Computed values

DFT-r2SCAN predicts that InNb6S8 [P-3] has a shear modulus μ of 63.0 GPa, a Young's modulus E of 156 GPa, a Poisson's coefficient ν of 0.24, a ρ of 5.60 g/cc, a K of 96.5 GPa and an A_U of 0.17.